Calculated properties

| crystal | symmetry | theory | ⟨q_Bader⟩(Na) [e] | ⟨q_Bader⟩(Ca) [e] | ⟨q_Bader⟩(Ru) [e] | ⟨q_Bader⟩(O) [e] |
|---|---|---|---|---|---|---|
| sodium calcium ruthenium oxide Na3Ca2RuO6 | C2/m | r²SCAN | 0.86 | 1.53 | 2.05 | -1.28 |